Simulation summary

With r²SCAN+rVV10, we obtain for WNbSe₂Te₂ in P3m1, no. 156 a minimum optical phonon frequency ω_min at the Γ point (imaginary modes negative) of 21.73 1/cm.